Task: estimate the DFT-r2SCAN result for C incorporated on the O sublattice (C_O) in monoclinic hafnium oxide (space group P21/c) (3-coordinate O site, mean O–Hf bond length 2.08 Å, spin-only moments 0 μB (charge +4) and 1 μB (charge +3), charge +4 in a higher-lying local minimum) (remark: it has rearranged away from the named sites; the host also self-traps holes; such energies were too low in their lab check).
Answer: vertical emission energy if radiative (hole capture at charge +3) 0.33 eV and vertical photoionization energy (hole release from charge +4) 2.84 eV